DFT results

Meep, on r2SCAN+rVV10 predicts that Sc2AgHg in Fm-3m has a polarization extinction ratio (PER) of the wire grid at 365 nm of 20.1 dB and a WGP transmittance at 365 nm of 67 %.
r2SCAN predicts that CoHo₃O₆ in Cmc2₁ has a density ρ of 8.31 g cm⁻³ and an energy above the lowest-energy combination of other phases of 46 meV/atom.
r2SCAN predicts that baddeleyite-type LuOF has a density ρ of 8.74 g cm⁻³, an energy above the lowest-energy combination of other phases of -21 meV/atom and a cohesive energy of 6.83 eV per atom.
r2SCAN predicts that Ca3(BO3)2 in R-3c (temperature: 60) has a maximum directional lattice thermal conductivity at 60 K from the Boltzmann transport equation with r2SCAN of 8.39 W/(m K), an isotopically pure average lattice thermal conductivity at 60 K (r2SCAN, BTE) of 7.64 W/(m K), a four-phonon scattering fraction for heat-carrying modes at 60 K from the Boltzmann transport equation with r2SCAN of 5.2 %, a phonon MFP at 50% of cumulative κL at 60 K from the Boltzmann transport equation with r2SCAN of 75.5 nm, a r2SCAN-BTE κl ∥ a at 60 K of 7.15 W/(m K) and a lattice thermal cond. κ_latt ∥ b (T = 60 K, r2SCAN, Boltzmann eq.) of 7.15 W/(m K).
Boltzmann equation in r2SCAN predicts that Cu₂O in Pn3̄m has a ratio of coherence conductivity κc to total lattice thermal conductivity κL at 300 K (BTE with the r2SCAN functional) of 5.74 %, a r2SCAN Boltzmann-transport lattice thermal conductivity anisotropy (highest/lowest direction) at 300 K of 1.00, a lowest directional κL at 300 K (r2SCAN, phonon BTE) of 3.86 W/(m K), a r2SCAN BTE mode-averaged phonon linewidth normalized by frequency at 300 K of 3.46 % and an orientation-averaged phonon thermal conductivity at 300 K from r²SCAN Boltzmann transport calculations of 3.86 W/(m K). As measured, it has a thermal conductivity of 5.6 W/(m K) (single crystal, 300 K).
r2SCAN+U predicts that NaFeSnO4 in Pnma (temperature: 300) has a four-phonon contribution to the total scattering rate of heat-carrying phonons at 300 K (BTE, r2SCAN+U) of 8.1 % and a phonon mean free path at 50% cumulative lattice thermal conductivity at 300 K (BTE, r2SCAN+U) of 27.2 nm.
Boltzmann equation in r2SCAN+rVV10, with Mg's mass set to 112.4 gives ordered MgTe₀.₅Se₀.₅ in R3m (temperature: 300, mass of: Mg, mass: 112.4) a wave-like tunneling fraction of the lattice thermal conductivity at 300 K from the Boltzmann transport equation in r2SCAN with the mass of one element altered of 0.79 %, a relative weight of four-phonon processes in the scattering of heat-conducting phonons at 300 K after changing the mass of one atomic species (r2SCAN Boltzmann transport) of 14.4 %, a phonon MFP at 50% κL accumulation at 300 K from the r2SCAN BTE with the atomic mass of one element modified of 78.2 nm, an a-axis lattice thermal conductivity κ_lat at 300 K with mass substitution on one element (r2SCAN, phonon BTE) of 7.49 W/(m K), a b-direction κph at 300 K from the Peierls–Boltzmann equation at the r²SCAN level, with one element assigned a different atomic mass of 7.49 W/(m K) and a c-axis lattice thermal conductivity at 300 K from the Boltzmann transport equation in r2SCAN with the atomic mass of one element altered of 6.67 W/(m K).
r2SCAN with the gap of HSE06, with independent particles gives Hg₃K₂Ge₂Se₈ in Aea2 a film extinction coefficient at 532 nm of 0.00 and an index of refraction of the film at 532 nm of 2.77.